First-principles data

## Fe-Ga-Al compound FeGaAl (I4mm), (110) slab, 10.7 Å thick film
HSE06 results
remark: doubtful
E_vac − EF: 4.3 eV

## Ba-Al compound Ba3Al4 (Immm)
PBEsol results
DOS near EF (about ±0.2 eV): 1.095 states/eV per atom
shear modulus (VRH average): 11.58 GPa
modulus of elasticity (Hill average): 30.29 GPa
Hill-averaged Poisson ratio: 0.308
longitudinal sound velocity vl (polycrystalline): 3.378 km s⁻¹
isotropic aggregate VS: 1.780 km s⁻¹